First-principles data

r2SCAN+rVV10 gives Fm-3m ThSe(100) on P4/mmm TiAl(001) a work of separation of 2.21 J/m2, a minimum atom–atom distance between film and substrate of 2.54 angstrom and a contact potential difference V_CPD of -2.02 eV.

r2SCAN+rVV10 predicts that the P6_3/mmc Ti2InN (0001)/I4/m Ga2Te5 (100) interface (remark: this method failed a lab check: work of separation) has a work of separation of 2.55 J/m2.

r2SCAN+rVV10 gives the Fm-3m GeTe (110)/C2/c LiTa3O8 (110) interface a work of separation of 0.28 J/m2, a minimum atom–atom distance between film and substrate of 2.01 angstrom and a potential step due to the interface dipole of -0.61 eV.

r2SCAN+rVV10 gives the P-4m2 Si3Ge (112) [diamond structure (110)]/I-42d ZnGeAs2 (110) interface a work of separation of 2.36 J/m2, a d_min across the interface of 2.36 angstrom and an interface dipole barrier of 0.12 eV.

r2SCAN+rVV10 predicts that the P4/mmm CoPt (101)/P6/mmm TaB2 (0001) interface has a work of separation of 5.27 J/m2, a minimum atom–atom distance between film and substrate of 2.44 angstrom and a contact potential difference V_CPD of 0.19 eV.

r2SCAN+rVV10 predicts that CuZn(110) on PdSi(011) (MnP structure) has a work of separation of 2.31 J/m2, a W_adh (upper limit 2 × metal surface energy) of 2.31 J/m2, a contact angle of 65 ° and an interfacial separation of 1.81 angstrom.

r2SCAN+rVV10 gives R-3m GeSb2Te4(0001) on P63/mmc CuAlO2(10-10) a work of separation of 0.39 J/m2, a minimum atom–atom distance between film and substrate of 2.78 angstrom and a potential step due to the interface dipole of -0.03 eV.

r2SCAN+rVV10 gives the Im-3m Nb (110)/Pnnm FeAs2 (101) interface (remark: this method failed a lab check: work of separation) a work of separation of 3.98 J/m2.

r2SCAN+rVV10 predicts that the P6_3/mmc YSF (0001)/P-3m1 SrMg2Bi2 (0001) interface has a work of separation of 0.86 J/m2, a minimum atom–atom distance between film and substrate of 1.93 angstrom and a potential step due to the interface dipole of 0.46 eV.

r2SCAN+rVV10 predicts that Pm-3m SmRh(100) on Pm-3n Nb3Pt(100) has a work of separation of 4.51 J/m2, a minimum atom–atom distance between film and substrate of 2.41 angstrom and a contact potential difference V_CPD of -0.26 eV.

r2SCAN+rVV10 gives the R-3 ZnPdF6 (01-12)/Pnma YScO3 (110) interface a work of separation of 1.70 J/m2, a minimum atom–atom distance between film and substrate of 1.95 angstrom and a potential step due to the interface dipole of 2.95 eV.

r2SCAN+rVV10 predicts that the Sr-terminated SrHfO3 (101) (orthorhombic perovskite type)–Co (0001) interface (remark: this method failed a lab check: a work of adhesion's change between two substrates) has a work of separation of 1.54 J/m2, a W_adh (upper limit 2 × metal surface energy) of 1.54 J/m2 and a contact angle of 113 °.